KBS4O12Cl4 in Cc, #9 by hybrid DFT (HSE06) → high-frequency relative permittivity 2.16, optical refractive index 1.47, birefringence 0.047, sub-bandgap reflectance 0.036, αe 27.7 Å³ per formula unit
MgGa2TeO6 in C2/c by DFT (r2SCAN) → high-frequency relative permittivity 4.06, ionic dielectric constant 9.28, optical refractive index 2.02, birefringence 0.130, sub-bandgap reflectance 0.113, αe 14.4 Å³ per formula unit
In2Se3 in P-3m1 by hybrid DFT (HSE06) → high-frequency relative permittivity 8.37, optical refractive index 2.89, birefringence 0.432, sub-bandgap reflectance 0.236, αe 21.9 Å³ per formula unit; vs measured: In2Se3 (phase not stated): electronic permittivity 9.53
In2Te2S in Imm2, #44 by r2SCAN and r2SCAN+rVV10 → high-frequency relative permittivity 7.79, ionic dielectric constant 4.68, optical refractive index 2.79, birefringence 0.215, sub-bandgap reflectance 0.223, αe 27.1 Å³ per formula unit